Simulation summary

At the ωB97X-D3(BJ) level, the gas-phase protolysis Ga(CH3)3 + CH3SH → Ga(CH3S)(CH3)2 + CH4 shows a reaction entropy at 298 K and 1 bar of -22.7 J/(mol K) and a zero-point contribution to the reaction enthalpy of 7.3 kJ/mol. According to HSE06, a N atom occupying an O lattice site in anatase (titania) (total spin moment of 1 μB in the 0 charge state and 0 μB in the -1 charge state) (remark: one charge is never the lowest (negative U); such energies were too low in their lab check) has a vertical emission energy if radiative (electron capture at charge 0) of 0.79 eV and a vertical photoionization energy (electron release from charge -1) of 3.09 eV. According to r²SCAN, C substituting for Si at the metastable form of the coincidence interface of Si-terminated NiSi2(111) with N-terminated TiN(111) (most compressed Si site, solute density 1/0.88 nm⁻², coincidence cell 7:12, twist 10.9°, ε(TiN) = -2.8%, -2.8%) (remark: not checked against measurements; an idealized interface, with no sites tried inside the TiN; the clean interface may be only metastable) has a segregation energy from its most stable form, off the lattice sites beside an empty Si site, in bulk NiSi2 (negative if bound) of -0.33 eV. At the r²SCAN+rVV10 level, Mg_3 on clean Ge(100)-p(2×2) with buckled dimers (most stable horizontal arrangement) (remark: may include a change of the surface itself; the flat form isn't level) shows a shortest Mg-Mg distance within the cluster of 2.96 Å, a shortest distance to a surface Ge atom of 2.65 Å, a net Hirshfeld spin moment on the cluster of 0.0 μB and an adhesion energy against the free cluster frozen in this shape (positive if bound) of 5.50 eV. According to rev-vdW-DF2, the band of the bend of SiH bonded to three Si (mixed with the wag of NH2 bonded to Si; 2 modes per cell) at the reacting site after the step N-H* + SiMe3(NMe2) → N-SiMe3* + HNMe2 on NH₂/H-terminated Si(100)-(2×1) (one of each per dimer, all NH₂ on the same side of the dimer row) (simulation cell of 1.2 nm²) (remark: not checked against measurements; the product may have lower forms) has an infrared intensity (per cell, field normal to the surface) of 1.7 km/mol. According to B3LYP-D4/C-PCM, the aqueous cleavage of the Si-C bond of SiF3-C6H5 (a cluster model of a low-k film, as made or after a plasma) by water (3 further explicit waters, in pure water, associative path) (remark: this method missed its lab check) has a Gibbs energy rise at 25 °C (between the two points that set ωB97M-V's barrier) of 115.4 kJ/mol. According to LAK with a full core hole on r²SCAN geometries, an O atom (neighbours In at 2.14 Å (which has 6 O), In at 2.21 Å (5 O), In at 2.27 Å (5 O), In at 2.36 Å (5 O); 1.92 Å from the defect) at an O vacancy (charge +2; the missing O was bonded to 2 In and 1 Zn; nearest metals In at 1.9 Å, Zn at 2.0 Å, In at 2.2 Å, In at 3.0 Å and In at 3.2 Å) in amorphous In-Zn-O with In:Zn = 5:1 (convolved with a 1 eV broadening function, energies calibrated on the observed peak of ZnO) (remark: not checked against measurements; a learned potential made the glass; the structure isn't a minimum in HSE06) has a peak cross-section of the O K-edge absorption (1st of 2 peaks) of 1.43 Mb and a peak cross-section of the O K-edge absorption (2nd of 2 peaks) of 0.65 Mb. According to rev-vdW-DF2//r²SCAN+rVV10, the reaction O-Ge(OEt)3* + Sb(SiMe3)3 → O-Ge(OEt)2(Sb(SiMe3)2)* + SiMe3(OEt) (ligand swap with a co-reactant; following O-H* + Ge(OEt)4 → O-Ge(OEt)3* + EtOH; the grafted Ge is bonded to one O of the surface) on hydroxylated α-cristobalite SiO₂(101) with 4.9 single silanols per nm² (surface supercell of 1.63 nm²) (remark: not checked against measurements) has an activation barrier (from the adsorbed state) of 1.14 eV, a transition-state energy (relative to the separated reactants) of 0.48 eV, a reverse barrier (from the adsorbed products) of 2.34 eV and an overall barrier (largest rise from any state to a later one, desorption included) of 1.14 eV. At the r²SCAN-D4/SMD//B3LYP-D4 level, the aqueous cleavage of the In-O bond of In(OH)2(H2O)-OSn(OH)3 (a cluster model of an oxide of In, Ga, Zn or Sn, such as IGZO or ITO) by OH⁻ (3 further explicit waters, etchant at 1 mol/L, hydrolysis) (remark: this method missed its lab check; the metal has fewer neighbors than in many solids, so may react far more easily than its film; the metal may hold too few waters; ωB97M-V's barriers on metals are below measured ones; forms with a further bridge, which can be much lower, were left out) shows a Gibbs energy barrier at 25 °C (largest rise from the reactants or any minimum reached first) of 36.5 kJ/mol and a log10 of the Eyring rate per bond in s⁻¹ (25 °C, 1 mol/L of etchant) of 6.4. According to HISS, an N vacancy with added 2 H near the interface of Si3N4 on the polar faces of Al0.25Ga0.75N (1.2 Å into the amorphous Si3N4 from interface 1, the metal face, (0001), of Al0.25Ga0.75N against Si3N4) (remark: one site in one model; shallow levels aren't counted; the defect moves or rebonds away from this site) has a stable charge with the Fermi level at the VBM of Al0.25Ga0.75N of 3 e and a stable charge with the Fermi level at the CBM of Al0.25Ga0.75N of -1 e. At the r²SCAN+rVV10 level, a shorted capacitor of polar (Pca21) Hf0.5Zr0.5O2 (001) between Ta-ended TaN(111) electrodes (8 cation planes thick, ordered alloy, rock-salt TaN strained to fit the film, abrupt single-domain model, polarization counted from cubic fluorite, with 1/2 O added for each outermost cation at its top interface, polarized toward the top interface, at the interface that the polarization points away from) (remark: not checked against measurements; an electrode reconstructed) shows an areal density of contacts from the film's Hf to the electrode's Ta of 13.9 per nm², a shortest length of contacts from the film's Hf to the electrode's Ta of 2.95 Å and a mean length of contacts from the film's Hf to the electrode's Ta of 3.53 Å. At the HSE06-D3(BJ)//r²SCAN+rVV10 level, the etch reaction HfF4(s) + 2 Htfac(g) → HfF2(tfac)2(g) + 2 HF(g) (tfac = trifluoroacetylacetonate) of bulk HfF4 (space group C2/c) (remark: only r2SCAN+rVV10 has a lab check's verdict) shows an overall reaction energy per atom removed of 1.90 eV. At the r²SCAN+rVV10 level, RuCp2 adsorbed on AlN(10-10), with one NH2 on each top Al and one H on each top N (coverage 1.08 per nm², intact) shows a deformation energy of the surface of 0.01 eV, a deformation energy of the adsorbate of 0.00 eV, an interaction energy of the deformed adsorbate and surface of -0.61 eV and a nonlocal dispersion term of the adsorption energy of -0.44 eV. At the PW6B95-D3(BJ)//ωB97X-D3(BJ) level, the gas-phase protolysis WBr3I2 + HI → WBr2I3 + HBr (remark: the same calculation in ωB97M-V missed its lab check on activation energies; strong spin-orbit coupling is left out) shows an activation enthalpy at 298 K (from separated reactants, doublet path) of 6.7 kJ/mol. At the TASK on r²SCAN geometries level, MgZnO₂ (Pmc21) with Sb replacing 12.5% of the Mg atoms, i.e. 2.6×10²¹ Sb atoms per cm³ (ordered alloy host, neutral periodic dopants, undoped r2SCAN lattice kept, Wyckoff site symmetry m, no SOC) (remark: not checked against measurements; the host is distorted throughout the cell; another form is close in energy, and other methods may prefer it; the conduction band edge is ill-defined) shows a shift on doping of the lowest level into which the conduction band edge splits (minority spin) of -3.239 eV, a spectral weight of the lowest level into which the conduction band edge splits (minority spin) of 21 %, a shift on doping of the second-lowest level into which the conduction band edge splits (minority spin) of 0.670 eV and a spectral weight of the second-lowest level into which the conduction band edge splits (minority spin) of 72 %. At the HSE06 level, Al on Si's site next to interstitial F in 4H-SiC (space group P63mc) (on the hexagonal site of Si, net spin 1 μB at charge -1 and 0 μB at charge -2) (remark: one charge is never the lowest (negative U); the pair isn't bound at some charges) shows a transition level above valence band (-1/-2) of 1.09 eV and a transition level below conduction band (-1/-2) of 2.05 eV.